| Crystal | Space group | Case | Theory | Remark | Result |
|---|---|---|---|---|---|
| reaction Ru(dmbd)(CO)3(g) + 3 O2(g) → Ru(s) + 9 CO(g) + 5 H2(g) | - | dmbd: 2,3-dimethylbutadiene | ωB97M(2) with measured sublimation enthalpies | the same calculation in ωB97M-V missed its lab check | ΔH(298 K) of reaction -4.73 eV |
| α-cristobalite SiO2(101) with 4.9 single silanols per nm² | - | reaction O-SiH(NMe2)2* + NH2 → O-SiH(NMe2)(NMeCH2)* + NH3 (hydrogen abstraction by a radical; following O-H* + SiH(NMe2)3 → O-SiH(NMe2)2* + HNMe2; the grafted Si is bonded to one O of the surface), 1.63 nm² cell | HSE06-D3(BJ)//r²SCAN+rVV10 with a ωB97M-V cluster correction | not checked against measurements; no other adsorption site was searched | pre-reaction adsorption energy (negative = energetically favorable) -0.22 eV |
| Pd2Si | P-62m | Si on Pd's site, the 3g Pd site | RPBE + defect scattering theory | not checked against measurements; the crystal distorts easily, so it may depend on the cell; may depend on the cell's size; may not be converged with the cell's size | Δρ_0,avg/c in the dilute limit 31.2 μΩ cm per at.% |
| niobium phosphide (NbP) | #109 | freestanding 1.17 nm (100) film, 7 atomic layers, 300 K, current along [010] | r²SCAN | not checked against measurements; magnetic here, unlike the bulk, perhaps spuriously; functionals differ widely on its moments | ballistic-limit G/W (chemical potential shift Δμ = -0.2 eV) 5.09 G₀/nm; ballistic-limit G/W (chemical potential shift Δμ = -0.1 eV) 5.48 G₀/nm; ballistic-limit G/W (chemical potential shift Δμ = +0.1 eV) 2.90 G₀/nm; ballistic-limit G/W (chemical potential shift Δμ = +0.2 eV) 3.55 G₀/nm |
| bare Cu(111) | - | one impact of a neutral 15 eV Ar atom, incident along the normal, aimed at a point 0.1 Å from the middle of the widest gap between the top atoms, on a line that passes 1.36 Å from Cu at the top and 1.47 Å from Cu at the top, slab at 0 K, depths below the host's highest atom, negative above it | r²SCAN molecular dynamics | one trajectory, not a mean | projectile depth in the 1.3 fs snapshot -3.74 Å; projectile depth in the 8.9 fs snapshot -3.09 Å; projectile depth in the 16.6 fs snapshot -2.44 Å; projectile depth in the 24.5 fs snapshot -1.79 Å; projectile depth in the 33.3 fs snapshot -1.16 Å; projectile depth in the 37.8 fs snapshot -0.92 Å |
| single Hf atom on unsupported 1H-phase MoSe₂ monolayer with one Mo atom removed | - | - | HSE06+rVV10 on r²SCAN+rVV10 geometries | not checked against measurements; a trap on the path costs more to leave; leaving the opening costs more; this method shows no barrier at that structure | penetration barrier through the sheet from the landing site -0.07 eV |
| (2×1)-reconstructed Si(001) slab with the remaining surface sites capped by H atoms | - | reaction Al(CH3)3(g) → Al(CH3)2* + CH3* (dissociative adsorption) at the two atoms of one dimer (bare Si and bare Si), 2.36 nm² cell | HSE06-D3(BJ)//r²SCAN+rVV10 with a ωB97M-V cluster correction | not checked against measurements | pre-reaction adsorption energy (negative = energetically favorable) -0.84 eV; energy of reaction from isolated reactants to product -2.75 eV |
| atomic I(ads) layer on ZrSi₂(021) (Si-term., c < a < b) | - | 0.92 nm² cell | rev-vdW-DF2 | - | work function Φ at 4.4 nm⁻² 4.50 eV; mean net charge per adsorbate from Bader analysis, coverage 4.4 per nm² -0.42 e; work function Φ at 5.5 nm⁻² 4.55 eV; mean net charge per adsorbate from Bader analysis, coverage 5.5 per nm² -0.41 e; work function Φ at 6.6 nm⁻² 4.66 eV; mean net charge per adsorbate from Bader analysis, coverage 6.6 per nm² -0.39 e |